formula; space group; theory; net spin moment [Bohr magnetons per atom]
Au3PtCa2Ba; Imm2, No. 44; r2SCAN; 0.00